hexagonal intermetallic Ti2NiAl3 (P63/mmc), (10-10)-oriented surface, 13.2 Å film; PBEsol; work function: 4.07 eV
VW2Si6 (I4/mmm), (110) surface, 6.7 Å film; vdW-DF3-opt1; theoretical band gap: 0.00 eV